Calculated properties

La6InSn2 (space group P-62m), (10-10) surface plane, 7.5 Å thick film by LDA => calculated band gap Eg 0.00 eV
AgBiSnS4 (space group Imma), antimony replacing tin (SbSn), on 1 of 4 sublattice sites by MACE-MPA-0 (machine-learned potential) => ΔE_sub 0.71 eV
ordered W0.75Mo0.25 (space group Fm-3m), neutral molybdenum-on-tungsten antisite defect (MoW) (next to 4 Mo and 4 W), 32-atom supercell by r²SCAN (remark: doubtful) => density of states within about 0.4 eV of the Fermi energy 0.528 states/eV per atom
Rb2CdSn (space group Cmcm), neutral tin monovacancy (VSn), 32-atom supercell by HSE12 => maximum spin magnetic moment on a single atom 0.000 μ_B
SbAt3 (space group R-3), 2D form, 1-layer-thick film by v2-sregTM => EA 4.05 eV
Hf4S3Se3Te2 (space group Cm), As substituting for Se (site 2 of 3), 1 in 6 by LDA => density of states within about 0.4 eV of the Fermi energy 0.216 states/eV per atom
K2NaIrCl6 (space group I4/m), fluorine replacing chlorine (FCl) (2-fold site), on 1 of 18 sublattice sites by HSE06 => calculated largest gap near EF 3.203 eV, calculated occupied-unoccupied gap 3.203 eV
SrCrMn2F8 (space group Cmmm), (100) surface, 10.5 Å film by r2SCAN+rVV10 (remark: not the ground state) => net spin moment 1.17 μ_B/atom
SrCa2Au3 (space group P4/mmm) by r²SCAN => enthalpy of formation -0.80 eV atom⁻¹
BaMnP2S8 (space group P-3), (11-20) surface plane, 8.7 Å thick film by HSEsol => EA 5.89 eV
CaRuSn (space group P4/nmm), (1 0 0) surface plane, 6.8 Å thick film by r²SCAN => surface energy σ 1.21 J/m²
Sn3Ge3Si (space group Cm), neutral tin monovacancy (VSn) (site 4 of 6), 42-atom supercell by rev-vdW-DF2 (remark: doubtful) => density of states within about 0.4 eV of the Fermi energy 0.202 states/eV per atom
ZrCu2Zn (space group Fm-3m), (1 1 0) surface plane, 10.8 Å thick film by HSE12s => work function 3.94 eV
Co2AuTe4 (space group I4_1/amd), neutral interstitial oxygen atom (O_i), vs. pure elements, 28 atoms/cell by PBEsol => formation enthalpy -0.52 eV
Ti3Au5 (space group P4/mmm) by GAM (remark: doubtful: it includes the strain energy of another functional's geometry) => enthalpy of formation -0.11 eV atom⁻¹
CaAg2Zn2 (space group I4/mmm), (1 0 0) surface plane, 6.2 Å thick film by PBEsol => work function 3.70 eV
alpha-NiS (space group P63/mmc), (10-10) surface, 5.9 Å film by PBEsol => work function 5.41 eV
PdAg8 (space group I4/mmm), neutral silver self-interstitial (Ag_i), Pd-rich limit, 27-atom supercell by r²SCAN (remark: doubtful: the cell, or its vacuum, may be too small for this result) => formation enthalpy 4.67 eV
Ti2Se3 (space group P-31c), neutral titanium monovacancy (VTi) (site 2 of 3), 40-atom supercell by GFN1-xTB (tight binding) (remark: doubtful: it relaxed to a cell whose proportions differ from the given one's by over 8%) => density of states within about 0.4 eV of the Fermi energy 2.657 states/eV per atom
Hf2PtS3Se3 (space group Cm), sheet, 1 layer by LDA => calculated direct band gap 0.789 eV
CuIn3 (space group P2_1/m), (0 1 0) surface plane, 11.8 Å thick film by BEEF-vdW => work function 4.16 eV
Sr2Ag3In6 (space group P-62m) by PET-MAD-S 1.6 (machine-learned potential) => cell volume per atom 26.3 Å3/atom
Sr3Au2 (space group R-3) by HSE06 => density of states within about 0.4 eV of the Fermi energy 0.564 states/eV per atom
SrLa2ZrO6 (space group R3), titanium replacing zirconium (TiZr), on 1 of 4 sublattice sites by PBEsol => ΔE_sub 1.13 eV
Zr2Pd9Ga (space group P4/mmm), Ti substituting for Zr, 1 in 4 by vdW-DF2 => ΔE_sub 0.89 eV
Ba2V2O7 (space group C2/m), (1 1 0) surface plane, 6.2 Å thick film by PBEsol (remark: doubtful: the cells may differ in a second way, such as a distortion that only some of them made, so their differences needn't come from the stated change) => surface energy σ 0.48 J/m²
HfCo2Ga (space group Fm-3m), neutral Co-on-Hf antisite, 32-atom cell by OFR2 => density of states within about 0.4 eV of the Fermi energy 0.482 states/eV per atom, spin polarisation of the electronic states near the Fermi level 33.24 %, net spin magnetisation per cell 13 μ_B, maximum spin magnetic moment on a single atom 2.075 μ_B
Si2As2O (space group Cmc2_1) by LDA => cell volume per atom 19.0 Å3/atom
CaF2-type CoSi2, tin replacing cobalt (SnCo), on 1 of 8 sublattice sites by HSE03 => density of states within about 0.4 eV of the Fermi energy 0.175 states/eV per atom
MgAg2Cu (space group Fmmm) by PBEsol => calculated band gap Eg 0.00 eV
MgLaSi2 (space group I4_1/amd), zirconium replacing lanthanum (ZrLa), on 1 of 8 sublattice sites by HSE06 => density of states within about 0.4 eV of the Fermi energy 0.223 states/eV per atom
In2TeSe (space group R-3m), (11-20) surface, 6.4 Å film by PET-MAD-S 1.6 (machine-learned potential) => surface energy σ 0.35 J/m²